Calculated properties

rhombohedral Ta$_2$Mo$_3$ (R-3m) / PBEsol / density of electronic states g(E) within roughly 0.2 eV on either side of the Fermi level 0.484 states/eV per atom / Hill-averaged shear modulus G$_H$ 104.2 GPa / E$_{Hill}$ 274.9 GPa / c$_{11}$ 390.8 GPa / c$_{12}$ 177.0 GPa / c$_{13}$ 198.9 GPa
cubic AuSnBi (F-43m) / vdW-DF-cx / calculated band gap 0.0 eV
orthorhombic Hf$_2$Zr$_4$Si$_3$ (Amm2) / r²SCAN / shear sound speed (polycrystalline) 3.320 km s⁻¹ / Θ$_D$ (elastic) 407.5 K
orthorhombic La$_2$Rh$_2$Au (110) (Cmmm), 7.6 Å film / r²SCAN+SOC / density of electronic states g(E) within roughly 0.2 eV on either side of the Fermi level 0.558 states/eV per atom
tetragonal Ti$_2$NbSn (P4/mmm) / rev-vdW-DF2 / density of electronic states g(E) within roughly 0.4 eV on either side of the Fermi level 0.895 states/eV per atom
zinc blende HgS, Pd incorporated on the Hg sublattice (Pd$_{Hg}$), 1 in 16 / OFR2 (remark: doubtful: it includes the strain energy of another functional's geometry) / energy of substitution 1.0 eV
La6CO5 (C2/m) / r²SCAN / V/N 18 Å3/atom
monoclinic Sn$_4$Ge$_4$Se$_5$Te$_3$ (Pm) / LDA / electron band mass 0.21 m0
tetragonal UPAs (100) (P4/nmm), 3.8 Å film / r²SCAN / electron affinity χ 5.1 eV
trigonal Ba$_2$Sr$_7$ (P-3m1) / MACE-MPA-0 (machine-learned potential) / lowest zone-centre optic mode frequency (negative when imaginary) 31.44 cm^-1
orthorhombic In$_3$NP$_2$ (Imm2) / r²SCAN / V/N 22 Å3/atom
rhombohedral Sb$_2$SSe$_2$ (R-3m), two-dimensional crystal, 1 layer / HSE06+D3 / cleavage energy 0.2 J/m2
cubic Ca$_6$TiO$_8$ (Fm-3m), neutral O self-interstitial (O$_{i}$), 30-atom cell, from the pure elements / PBEsol / E$_f$ 0.6 eV
monoclinic Pb$_2$SeO$_4$F$_2$ (C2/c) / r²SCAN+rVV10 / electron band mass 0.99 m0
tetragonal BaAl$_2$Po$_4$ (I422) / PBEsol / bulk modulus 25 GPa
tetragonal La$_2$NiAu$_3$Ge$_4$ (P-4m2), neutral Ge vacancy (V$_{Ge}$) (site 2 of 3), 30-atom cell / PBEsol / density of electronic states g(E) within roughly 0.4 eV on either side of the Fermi level 0.516 states/eV per atom
tetragonal Sr$_2$NiH$_5$ (100) (I4mm), 5.2 Å film / MACE-MPA-0 (machine-learned potential) / surface formation energy 0.6 J/m2
trigonal WMoS$_3$Se (P-3m1) / HSE06+D3(BJ) / calculated maximum gap around the Fermi energy 1.128 eV / calculated electronic gap between occupied and empty levels 1.128 eV
orthorhombic WIrRh$_2$ (Amm2), Nb incorporated on the W sublattice (Nb$_{W}$) (site 2 of 2), 1 in 8 / PBEsol / energy of substitution -1.1 eV
orthorhombic AgInHfS$_3$ (010) (Cmcm), 22.5 Å film / HSE06 / ionisation energy 5.0 eV
monoclinic In$_2$Ga$_3$P$_4$Sb (Cm), C incorporated on the P sublattice (C$_{P}$) (site 4 of 4), 1 in 12 / r²SCAN / a-axis length 6.947 angstrom / unit-cell edge length b 4.013 angstrom / lattice constant c 16.90 angstrom / average nearest-neighbor distance at the 4-coordinate dopant site 2.120 angstrom / change in average atomic volume -3.317 %
tetragonal Sr$_3$YZn$_4$ (110) (P4/mmm), 5.3 Å film / vdW-DF-C09 / work function Φ 1.6 eV
tetragonal Cu$_3$SbTe$_4$ (100) (I-42m), 12.1 Å film / r²SCAN / mean nearest-neighbor separation 2.556 angstrom / slab thickness d between the centres of the outermost atoms 11.75 angstrom / min. internuclear distance 2.484 angstrom
orthorhombic CdHg$_2$S$_3$ (Imm2) / HISS / calculated band gap 1.3 eV